Calculated properties

We ran DFT (PBEsol) on In6NSb5 [#25] and found that its energy of formation is 0.05 eV per atom.

We ran WC on ordered Mg0.2Zn0.4Hg0.4Te [#8] and found that its calculated band gap is 0.59 eV.

When CdSc2SnO6 [#146] (constrained to the MgSc2SnO6 lattice) is calculated with r2SCAN meta-GGA, the elastic constant C33 is 275.1 GPa, the elastic constant C44 is 74.81 GPa, the Poisson's ratio (Hill average) is 0.360, the longitudinal speed of sound in a polycrystal is 7.378 km/s, the transverse speed of sound in a polycrystal is 3.448 km/s and the elastic Debye temperature is 511.4 K.

When D022 titanium trialuminide [#139] is calculated with mBEEF, the density of states within about 0.2 eV of the Fermi level is 0.428 states/eV per atom and the mean Fermi velocity is 4.795 10⁵ m/s.

When Na2CdSiS4 [#121] is calculated with DFT (PBEsol), the bulk modulus is 41 GPa.

We ran HSE06 hybrid DFT on Mg6SnSiNF [#216] (uniaxial strain ∥ [111]: -2.4%, transverse dimensions constant) and found that its energy relative to the unstrained cell is 4.170 meV/atom and its uniaxial stress, positive in tension is -3.521 GPa.

When NaO2Cl [#63] is calculated with DFT (PBEsol), the volume is 14.9 Å³ per atom.

We ran optB88-vdW on FeNb2TeS5 [#8] and found that its density of states within about 0.2 eV of the Fermi level is 0.412 states/eV per atom and its largest spin moment on one atom is 2.180 μB.

We ran HSE06 hybrid DFT on CuNCO [Cm] (+2.4% uniaxial strain along [010]) (remark: doubtful) and found that its hole mass (harmonic mean over directions) is 3.480 m_e.

We ran LAK on Al3BiTe2 [#139] (constrained to the In3BiTe2 lattice) and found that its density of states within about 0.2 eV of the Fermi level is 0.423 states/eV per atom.

When ZrO2 (zirconium oxide) [#137] (shear strain of +0.75% between the [100] and [001] directions) is calculated with DFT (PBEsol), the mean electron mass is 0.75 electron masses.

When Ti2Mn3Al [#65] is calculated with PET-OMat-S (machine-learned potential), the lowest optical phonon at the zone centre (negative if imaginary) is 151.7 cm⁻¹.